First-principles data

DFT (r2SCAN) predicts that the Mössbauer hyperfine parameters of 99Ru in TlRu(PO4)2 (space group R-3, rhombohedral) has an isomeric shift of ruthenium referred to Ru metal of -0.01 mm/s, a Mössbauer quadrupole coupling of ruthenium of -0.11 mm/s, a principal EFG component V_zz at the Ru site of -1.48 ×10²¹ V/m² and an asymmetry parameter of the electric field gradient at Ru of 0.44. r²SCAN+rVV10 shifted to the HSE06 gap predicts that BiAl2Te4 (space group P4/nnc) has a long-wavelength limit of the optical refractive index n_∞ of 3.09, a high-frequency relative permittivity of 9.58, a real part of the complex refractive index at 589 nm of 3.71, a Δn (long-wavelength limit) of 0.287, a double refraction for 589 nm light of 0.619 and a direct absorption onset at α = 1 μm⁻¹ of 2.41 eV.